According to r²SCAN, interstitial boron impurity at the Σ5 (310)[001] symmetric tilt grain boundary of CsCl-type RuAl (site of lowest segregation energy, one solute atom per 0.84 nm²) has a r_min(B–Ru) measured from the solute of 2.04 angstrom, a r_min(B–Al) measured from the solute of 2.33 angstrom, a Bader charge of solute B of -0.22 e and a Voronoi volume of the B solute of 10.9 Å^3.
At the r²SCAN level, B solute at the CSL-matched Mo(110)‖Ru(0001) interface (most stable solute site, one solute atom every 1.05 nm², 15:16 match of surface cells, rotated 24.7°, Ru strained 3% and 0.9% in-plane) (remark: an idealized interface, with no sites tried inside the Ru) shows a r_min(B–Ru) measured from the solute of 1.99 angstrom, a r_min(B–Mo) measured from the solute of 2.12 angstrom, a Bader charge of solute B of -0.46 e and a Voronoi volume of the B solute of 9.7 Å^3.
According to r²SCAN, B at the (11-22)[1-100] symmetric tilt grain boundary of hcp Ru (site of lowest segregation energy, one solute atom per 0.95 nm²) has a r_min(B–Ru) measured from the solute of 2.09 angstrom, a Bader charge of solute B of -0.12 e and a Voronoi volume of the B solute of 8.9 Å^3.